Computed values

Crystal & Symmetry & Method & L* & a* coordinate in CIELAB color space & b* & Chroma C* \\
\hline
Sc2MgMnC & P4/mmm & r2SCAN meta-GGA & 75 & 2 & 4 & 4 \\
Ta$_2$Ru$_3$Pt$_2$ intermetallic & C2/m, no. 12 & r2SCAN meta-GGA & 81 & 0.00 & 2 & 2 \\
Zr3Zn4Se & I4/mcm & r2SCAN meta-GGA & 79 & 0.00 & 4 & 4 \\
Y2Pd3PtSi4 & P-4m2 & r2SCAN meta-GGA & 76 & -1 & 10 & 10 \\
La3Pd7Cu2 & R-3m & r2SCAN meta-GGA & 80 & 0.00 & 2 & 2 \\
LaNi$_4$Al$_8$ intermetallic & I4/mmm, no. 139 & r2SCAN meta-GGA & 77 & -2 & -1 & 2 \\
La$_4$BiSbS$_2$ & P2/m, no. 10 & r2SCAN+rVV10 & 62 & -6 & -4 & 7 \\
Mg$_4$RhIrSn$_2$ intermetallic & P$\bar{6}$m2, no. 187 & r2SCAN meta-GGA & 75 & 3 & 9 & 9 \\
Y6SiSe2S3 & C2/m & r2SCAN meta-GGA & 53 & -3 & -5 & 6 \\
Ni2Sn5 & C2/c & r2SCAN meta-GGA & 86 & 1 & 2 & 2 \\
ordered Mg$_{0.5}$Zn$_{0.5}$Ag$_3$ & P$\bar{6}$m2, no. 187 & r2SCAN meta-GGA & 96 & -1 & 7 & 7 \\
ordered PdIn$_{0.75}$Al$_{0.25}$ & R3, no. 146 & r2SCAN meta-GGA & 81 & -1 & 5 & 5 \\
Sc$_3$Cu intermetallic & Pnma, no. 62 & r2SCAN meta-GGA & 78 & 0.00 & 4 & 4 \\
HfRhZn3 & P21/m & r2SCAN meta-GGA & 79 & 2 & 3 & 3 \\
yttrium rhodium germanide Y$_5$Rh$_2$Ge & I4/mcm, no. 140 & r2SCAN meta-GGA & 76 & 3 & 0.00 & 3 \\
La$_3$Mg$_4$Ga$_4$ intermetallic & Immm, no. 71 & r2SCAN meta-GGA & 82 & 0.00 & -3 & 3 \\
Ta$_3$NbGe$_2$C$_2$ & P3m1, no. 156 & r2SCAN meta-GGA & 77 & 1 & 1 & 1 \\
shandite-type Pd$_3$Pb$_2$Se$_2$ & - & r2SCAN meta-GGA & 75 & 0.00 & -1 & 1 \\
PdAgAuIn intermetallic & F$\bar{4}$3m, no. 216 & r2SCAN meta-GGA & 82 & 11 & 29 & 31 \\
Sc4RhAgAu2 & R-3m & r2SCAN meta-GGA & 67 & 14 & 8 & 16 \\
Zr$_3$Co$_2$PtAl$_3$ intermetallic & P$\bar{6}$2m, no. 189 & r2SCAN meta-GGA & 81 & -2 & 3 & 4 \\
strontium copper tin antimonide Sr$_2$Cu$_4$SnSb$_3$ & P$\bar{4}$m2, no. 115 & r2SCAN meta-GGA & 68 & -2 & -8 & 9 \\
barium gold arsenide Ba$_6$Au$_5$As & Immm, no. 71 & r2SCAN meta-GGA & 69 & 0.00 & 16 & 16 \\
CaCoGa$_4$ intermetallic & Pmma, no. 51 & r2SCAN meta-GGA & 82 & 0.00 & 3 & 3 \\